First-principles data

* LuSc2TaO7 (C2221): DFT-PBE (remark: doubtful: it includes the strain energy of another functional's geometry) energy of mixing from Lu3TaO7 and Sc3TaO7 in the C2221 structure -24.16 meV/atom